DFT results

CrIr2Ge (Fm-3m) / LDA (VWN) / density of states within about 0.2 eV of the Fermi energy 0.859 states/eV per atom / Fermi velocity averaged over the Fermi surface 2.241 10⁵ m/s / DOS spin polarization near EF 54.81 % / largest atomic spin magnetic moment 2.764 Bohr magnetons
tantalum monosulfide (P6₃/mmc) / r²SCAN+SOC / density of states within about 0.2 eV of the Fermi energy 0.584 states/eV per atom